DFT results

According to HSE06, a Zn_Mg center in tetragonal Mg₂TaPd₉ [P4/mmm] (sublattice concentration 1/8) has a substitution energy of 0.6 eV.